Simulation summary

With DFT-r2SCAN, we obtain for Ce substituting for Ba in Ba2LaTaO6 (R-3) (12.5% Ce) a largest spin moment on one atom of 1.222 μB.
With r²SCAN+rVV10, we obtain for the (11-20) facet of LiCrSe2 (No. 166) (3.7-Å-thick slab) a largest spin moment on one atom of 3.078 μB.